Computed values

* CuAu-type InGaP2, ε_[110] = -0.75%, uniaxial: DFT-PBEsol lowest optical-branch frequency at the BZ center (negative for an imaginary mode) 78.67 1/cm
* RbI [P63/mmc, hexagonal], 1 GPa, relaxed from P63/mmc: DFT-PBE lowest optical-branch frequency at the BZ center (negative for an imaginary mode) 51.66 1/cm, mean high-frequency relative permittivity 2.846; vs measured: RbI (rock-salt, Fm-3m) at ambient pressure: electronic permittivity 2.63 (square of optical refractive index)
* Ti2Fe4SnC [P4/mmm, tetragonal], P = 10 GPa: SevenNet-l3i5 (machine-learned potential) (remark: doubtful: it relaxed to a cell whose proportions differ from the given one's by over 8%) lowest optical-branch frequency at the BZ center (negative for an imaginary mode) -287.3 1/cm
* MnFe2Ni3 [C2/m, monoclinic]: PET-OMat-S (machine-learned potential) lowest optical-branch frequency at the BZ center (negative for an imaginary mode) 142.9 1/cm
* CrMoO6 [P4212, tetragonal]: DFT (LDA) lowest optical-branch frequency at the BZ center (negative for an imaginary mode) -595.9 1/cm
* Al2AsSb [R3m], +2% biaxial strain in the (11-20) plane: rVV10 lowest optical-branch frequency at the BZ center (negative for an imaginary mode) 60.54 1/cm
* AlCd2InO5 [P63/mmc, hexagonal]: SevenNet-0 (machine-learned potential) lowest optical-branch frequency at the BZ center (negative for an imaginary mode) -114.7 1/cm
* Ti2RuCu [P4mm, tetragonal]: DFT-PBEsol lowest optical-branch frequency at the BZ center (negative for an imaginary mode) 152.8 1/cm
* TiNbC2 [P-6m2, hexagonal]: PET-OMat-S (machine-learned potential) lowest optical-branch frequency at the BZ center (negative for an imaginary mode) 144.2 1/cm
* Pt3NiSi4 [Pm]: MACE-MPA-0 (machine-learned potential) lowest optical-branch frequency at the BZ center (negative for an imaginary mode) 47.24 1/cm
* Se [P3121]: DFT-PBE (remark: doubtful: it relaxed to a cell whose proportions differ from the given one's by over 8%) lowest optical-branch frequency at the BZ center (negative for an imaginary mode) 87.68 1/cm
* B2 YZn [Pm-3m, cubic], +1% (111) biaxial strain: DFT-PBE lowest optical-branch frequency at the BZ center (negative for an imaginary mode) 144.9 1/cm
* SiGe [Pmm2]: DFT-PBE lowest optical-branch frequency at the BZ center (negative for an imaginary mode) 76.93 1/cm
* L10 TiGa, -1.2% (001) biaxial strain: DFT-r2SCAN lowest optical-branch frequency at the BZ center (negative for an imaginary mode) 204.4 1/cm
* rock-salt CsI, +3% (001) biaxial strain: PBE+D3(BJ) lowest optical-branch frequency at the BZ center (negative for an imaginary mode) 48.71 1/cm
* HfPtSi [F-43m], +1% biaxial strain in the (110) plane: DFT-PBE lowest optical-branch frequency at the BZ center (negative for an imaginary mode) 171.1 1/cm, mean high-frequency relative permittivity 15.76, orientationally averaged refractive index in the long-wavelength limit 3.970
* CuPt-ordered Ga2AsSb [R3m]: PET-MAD-S 1.6 (machine-learned potential) lowest optical-branch frequency at the BZ center (negative for an imaginary mode) 55.45 1/cm
* AsI3 [R-3, rhombohedral]: r²SCAN+D3(BJ) lowest optical-branch frequency at the BZ center (negative for an imaginary mode) 40.05 1/cm
* CsAgO [I4/mmm, tetragonal], +1% (001) biaxial strain: PET-MAD-S 1.6 (machine-learned potential) lowest optical-branch frequency at the BZ center (negative for an imaginary mode) 34.00 1/cm
* C2Si [P3m1, trigonal]: DFT-r2SCAN lowest optical-branch frequency at the BZ center (negative for an imaginary mode) 237.7 1/cm
* CaHgGeSe3 [P-6, hexagonal]: DFT-r2SCAN lowest optical-branch frequency at the BZ center (negative for an imaginary mode) 35.23 1/cm
* NbMoN2 [P-6m2, hexagonal], P = 7.5 GPa: MACE-MPA-0 (machine-learned potential) lowest optical-branch frequency at the BZ center (negative for an imaginary mode) 182.1 1/cm
* Pt2CuAl [P4/mmm, tetragonal], ε_[001] = +3.6%, uniaxial: DFT (LDA) lowest optical-branch frequency at the BZ center (negative for an imaginary mode) 88.28 1/cm
* Ag2NiSn [Pm, monoclinic]: MACE-MPA-0 (machine-learned potential) lowest optical-branch frequency at the BZ center (negative for an imaginary mode) 43.11 1/cm